{"formula": "α-cristobalite SiO2(101) with 4.9 single Si-OH groups per nm²", "case": "reaction O-H* + CoCp2 → O-Co(C5H5)* + CpH (first ligand exchange), 1.63 nm² cell", "xc": "rev-vdW-DF2//r2SCAN+rVV10", "remark": "not checked against measurements; its electronic state is in doubt", "reaction energy (from the separated reactants to the separated products) [eV]": 1.47, "reaction energy (from the separated reactants to the separated products, at the best site found) [eV]": 1.16, "desorption energy of the gaseous product [eV]": 1.64}
{"formula": "bare Ru(0001) slab", "case": "reaction Hf(NMe2)4 → C8H23HfN4* + H* (by C-H scission; Hf(NMe2)4 = tetrakis(dimethylamido)hafnium) at a full inhibitor layer of methanesulfonic acid (bound by MeSO3H → CH3SO3* + ½ H2; 5.7 per nm²), 1.57 nm² cell", "xc": "r2SCAN+rVV10", "remark": "not checked against measurements; a product has no bond to the surface, and might desorb; includes a rearrangement of the surface; the inhibitors move aside, over an unknown barrier", "reaction energy (from the separated reactants to the adsorbed products) [eV]": -1.29}
{"formula": "the reaction SiH2Cl* → SiH2* + Cl* on Si-terminated Mo5Si3(110)", "xc": "r2SCAN+rVV10//rev-vdW-DF2", "remark": "not checked against measurements", "reaction energy (each species adsorbed separately) [eV]": -0.10}
{"formula": "Ru(CH3C(CH2)CH3)F4(ad) → RuF4(ad) + CH3C(CH2)CH3(ad) on RuAl(100) (Al-terminated)", "xc": "rev-vdW-DF2", "remark": "this method puts whole depositions too far uphill", "reaction energy (each species adsorbed separately) [eV]": 0.42}
{"formula": "CH3N* → CH3* + N* on TiN(100) (N/Ti-terminated)", "xc": "rev-vdW-DF2", "remark": "not checked against measurements", "reaction energy (each species adsorbed separately) [eV]": 1.16}
{"formula": "TiBr4* + H* → TiBr3* + HBr* on the Si-terminated C49-TiSi2(021) surface (lattice parameters a < c < b)", "xc": "optB88-vdW//rev-vdW-DF2", "remark": "this method puts whole depositions too far uphill; the surface itself rearranges", "reaction energy (each species adsorbed separately) [eV]": 0.30}
{"formula": "amorphous SiO2 with one OH group per six Si atoms (Si36O75H6 model)", "case": "reaction Si-O + NH3 → Si-NH2 + H-O of one molecule with one Si-O bond, at one 1.62 Å bond picked for a low product, with the attacked Si bonded to 4 O, and the leaving O to 2 Si at an angle of 152° to the bond", "xc": "rev-vdW-DF2 on r2SCAN+rVV10 geometries", "remark": "the same calculation in r2SCAN+rVV10 missed its lab check on reaction energies; the glass is a bond-switching model", "reaction energy (from the free gas and the empty glass, negative if favourable) [eV]": -0.35}
{"formula": "the reaction MoBr4* → MoBr3* + Br* on Si-terminated tetragonal MoSi2(112)", "xc": "rev-vdW-DF2", "remark": "this method puts whole depositions too far uphill", "reaction energy (each species adsorbed separately) [eV]": -2.04}
{"formula": "Al(N(CH3)2)F* → AlF* + N(CH3)2* on the Al-terminated Al3Ti(110) surface", "xc": "optB88-vdW//rev-vdW-DF2", "remark": "this method puts whole depositions too far uphill", "reaction energy (each species adsorbed separately) [eV]": 0.44}
{"formula": "clean Si(001)-(2×1) apart from the reaction site", "case": "reaction F* + H* → HF(g) (recombinative desorption) at neighbouring atoms of two dimers in one row (Si-F and Si-H), 2.36 nm² cell", "xc": "r2SCAN+rVV10", "remark": "not checked against measurements", "reaction energy (to the separated products) [eV]": 3.01, "reaction energy (to the adsorbed products, before desorption) [eV]": 2.83, "desorption energy of the gaseous product [eV]": 0.18}
{"formula": "SiHCH2CHCH2(ads) → SiCH2CHCH2(ads) + H(ads) on Si-terminated NiSi2(111)", "xc": "r2SCAN+rVV10//rev-vdW-DF2", "remark": "not checked against measurements", "reaction energy (each species adsorbed separately) [eV]": 0.12}
{"formula": "Cu2O(100) with bridging OH at an areal density of 5.6/nm², standing in for copper's native oxide", "case": "reaction [C4H9S]* + MoCl5 → Cl* + [C4H9S]MoCl4 at a full inhibitor layer of butanethiol (bound by BuSH + OH* → C4H9S* + H2O; 5.6 per nm²), 1.43 nm² cell", "xc": "HSE06-D3(BJ)//r2SCAN+rVV10", "remark": "not checked against measurements; a surface atom is drawn up, over an unknown barrier; other bonds change too", "reaction energy (from the separated reactants to the separated products) [eV]": 0.30}